{"formula": "K3AgS2O8", "sg": "P-3m1", "xc": "r²SCAN shifted to the HSE06 gap", "ordinary index n_o at 589 nm (E ⊥ c)": 1.60, "RI at 589 nm (along c)": 1.62}